DFT results

Sr₄TeS₃ (space group Pm3̄m) by SCAN -> directionally averaged hole effective mass (harmonic mean) 0.466 m_e, maximum zone-centre vibrational frequency of the computational cell 187.7 cm^-1, mixing energy relative to SrS and SrTe in the Fm3̄m structure 87.62 meV/atom
BeCdSSe (space group P3m1), -1.5% biaxial strain in the (0001) plane by optB86b-vdW -> directionally averaged hole effective mass (harmonic mean) 0.325 m_e, energy relative to the unstrained structure 3.420 meV/atom, average in-plane stress (σxx + σyy)/2 (tensile > 0) -1.625 GPa
B₆P (boron subphosphide) (space group R3̄m) by GGA-PBEsol -> directionally averaged hole effective mass (harmonic mean) 0.715 m_e
Ga₃AlN₄ (space group I4̄2m) by GGA-PBEsol -> directionally averaged hole effective mass (harmonic mean) 0.454 m_e